Task: estimate the r2SCAN+rVV10 result for the (102) surface plane of AgZn2GaS4 (I-42m).
Answer: surface energy 0.64 J/m2

Q: What does r2SCAN+rVV10 give for the (11-1) surface of Cd2Si2AsP3 (C2)?
A: The surface energy is 0.90 J/m2.